| compound | space group | case | functional | remark | result |
|---|---|---|---|---|---|
| FePd4 | I4/m | - | PBEsol+DMFT | - | maximum dynamically screened moment of a d shell in the paramagnetic state 3.016 Bohr magnetons; instantaneous d-shell moment (maximum over sites) 3.119 Bohr magnetons |
| MgCd2Hg2Te5 | Cm | neutral mercury vacancy (site 1 of 2), 30-site supercell | r2SCAN | - | average outward displacement of the defect's nearest neighbors -0.247 Å; greatest distance moved by any host atom 0.255 Å |
| K2TlBr3 | Immm | (001)-oriented surface, 13.9 Å slab | HSE06 | - | conduction band minimum below the vacuum level 1.21 eV |
| Ni3N | P6322 | P substituting for N, 16.7% P | PBEsol | - | average DOS within approximately ±0.4 eV of the Fermi level 0.688 states/eV per atom |
| YPdNiIn | F-43m | (110)-oriented surface, 9.3 Å slab | HSE06 | - | work function Φ 3.32 eV |
| Hf2NbC3 | I4/mmm | neutral Nb-on-Hf antisite, 30-atom cell, from the pure elements | mBEEF | doubtful: it includes the strain energy of another functional's geometry | defect formation enthalpy ΔHf 1.01 eV |
| B11 TiAg | P4/nmm | (101) surface, 8.1 Å film | rMS-RPBEl | - | work function Φ 3.94 eV |
| 4Hb-TaS2 | P63/mmc | nickel-on-tantalum substitution (site 1 of 2), x_Ni = 25% | r²SCAN+rVV10 | - | average DOS within approximately ±0.4 eV of the Fermi level 0.403 states/eV per atom; spin polarization around the Fermi energy -14.52 %; total magnetization of the cell 0.908 Bohr magnetons; largest on-site spin moment 0.238 Bohr magnetons |
| Ir2CuAl4 | R-3m | (10-11)-oriented surface, 10.8 Å slab | MACE-MPA-0 (machine-learned potential) | - | E_surf 1.77 J m-2 |
| NaO3 | Imm2 | (010)-oriented surface, 16.2 Å slab | rev-vdW-DF2 | - | work function Φ 5.59 eV |
| Ba3Sr2In4 | P-3m1 | sodium-on-strontium substitution, 1 out of 8 | HSE06 | doubtful: it includes the strain energy of another functional's geometry | substitutional energy 0.74 eV |
| Sc5Cu4Al | P4/mmm | - | PET-MAD-S 1.6 (machine-learned potential) | - | lowest optical phonon frequency at Γ (imaginary shown as negative) 61.33 cm^-1 |
| Mg2Pb4S5Se | Pmm2 | neutral Pb-on-Mg antisite (next to 4 S and 2 Se), 24-atom cell, from the pure elements | PET-OMAD-S (machine-learned potential) | - | defect formation enthalpy ΔHf 1.78 eV |
| TiCuGeSi | P4/nmm | (100) surface, 9.0 Å film | vdW-DF3-opt2 | doubtful: it includes the strain energy of another functional's geometry | E_surf 2.06 J m-2 |
| CdAlSbTe | R3m | Bi substituting for Te, 1 in 7 | LDA | doubtful | total magnetization of the cell 0.000 Bohr magnetons; largest on-site spin moment 0.000 Bohr magnetons |
| SrCaIrAuIn4 | P1 | - | HSE06 | - | calculated Eg 0.00 eV |
| Fe3AlGe | R-3m | - | PBEsol | - | calculated Eg 0.00 eV |
| Ba2Co5Ge4 | C2/m | - | PBEsol | - | average DOS within approximately ±0.4 eV of the Fermi level 0.844 states/eV per atom; spin polarization around the Fermi energy -26.09 %; largest on-site spin moment 0.991 Bohr magnetons |
| Zr2NbPt9 | P4/mmm | copper-on-platinum substitution (site 2 of 4), 1 out of 18 | PBEsol | doubtful: the average over energy may be far from the value at the Fermi level itself, and can even change the other way | average DOS within approximately ±0.4 eV of the Fermi level 0.799 states/eV per atom |
| Mo5Pt4 | I4/mmm | (110) surface, 11.8 Å film | PET-OMAD-S (machine-learned potential) | - | E_surf 2.31 J m-2 |
| CoPTe | Pca21 | (100)-oriented surface, 11.6 Å slab | r2SCAN | - | E_surf 0.85 J m-2 |
| Ti5Ge3 | P63/mcm | - | r2SCAN | - | average DOS within approximately ±0.4 eV of the Fermi level 0.671 states/eV per atom |
| NbCo3 | R-3m | - | r2SCAN | without LO-TO splitting | highest optical phonon frequency at Γ 294 cm^-1 |
| Mg4ScSe5 | I4/mmm | Cd substituting for Mg (site 2 of 2), 1 in 20 | r2SCAN | - | average DOS within approximately ±0.4 eV of the Fermi level 0.234 states/eV per atom |